HfS2Te2Zr (P2/m, No. 10), 2D form, 2-layer-thick film by rVV10 → cleavage energy 0.41 J/m2
Mn3Fe5 (R-3m), (11-20) surface, 4.8 Å film by GGA-PBEsol (remark: doubtful) → electron work function 4.12 eV
Al6Ge2Rh(10-10) surface (P-62m, No. 189), 11.6 Å thick film by r2SCAN+SOC → calculated energy gap 0.00 eV
gamma-InSe (R3m), Al substituting for In (site 2 of 2), 12.5% Al by HSE06+D3 → cell length a 3.990 Å, c-axis length 25.65 Å, average distance from the impurity site to the 4 nearest atoms 2.506 Å, volumetric strain based on volume per atom -1.964 %
LiPdScSn (F-43m, No. 216) by LDA (remark: doubtful: it includes the strain energy of another functional's geometry) → ΔEf -0.87 eV atom⁻¹
Au2BiIn (Pmmn, No. 59), V_In[0] center, 32-atom supercell by r²SCAN → average DOS within approximately ±0.4 eV of the Fermi level 0.380 states/eV per atom
AlAu2Hf3 (Fd-3m, No. 227), V_Al[0] center, 24-atom cell, chemical potentials of the pure elements by rev-vdW-DF2 (remark: doubtful: it includes the strain energy of another functional's geometry) → formation energy E_f 2.29 eV
CdCs2MgP2 (P-4m2, No. 115), V_P[0] center, 24-atom supercell by r²SCAN → avg. 1NN radial relaxation around the defect (+ outward, − inward) -0.081 Å, max. displacement of host atoms 0.293 Å
Ag3Fr3Sb2 (R-3m, No. 166) by r²SCAN → volume 39.5 Å³ per atom
CrB-type vanadium monoboride by r²SCAN → average DOS within approximately ±0.2 eV of the Fermi level 0.281 states/eV per atom, mean magnitude of the group velocity on the Fermi surface 4.147 10⁵ m/s
Al3As5In5P3 (Pm, No. 6) by HISS → calculated max. energy gap near EF 2.027 eV, calculated energy separation between the highest filled and lowest empty states 2.027 eV
MgPd3P (P-1), neutral P-on-Pd antisite (site 1 of 3), 30-atom cell by optPBE-vdW → average DOS within approximately ±0.4 eV of the Fermi level 0.396 states/eV per atom
HgMgS4Zn2 (I-42m, No. 121), Cu_Hg center, 1 out of 4 by r2SCAN+rVV10 (remark: doubtful: the moment doesn't fit the electron count, so bands are partly filled on this k-mesh) → net spin magnetisation per cell 0.786 μB, highest spin moment of any atom 0.336 μB
Pd9TaY2 (P4/mmm, No. 123), B_i[0] center, 24-atom cell, chemical potentials of the pure elements by TPSS (remark: doubtful: it includes the strain energy of another functional's geometry) → formation energy E_f 0.33 eV
BaFeO5Sr2, slab model of the (010) surface, film thickness ~12 Å, plane indexed on the ordered lattice, S replacing the outermost O atoms by HSE → total magnetic moment per atom 0.56 Bohr magnetons per atom
FeCuO (P4/nmm), sheet, 2 layers by LDA (remark: not the ground state) → cleavage energy 1.00 J/m2